HSE03 gives Mg2RhAl3 [R-3m, #166] (at p = 15 GPa) a theoretical bandgap energy of 0.00 eV. PBEsol predicts that Cs4Au2PAs [Amm2] has a bulk modulus B0 of 18 GPa.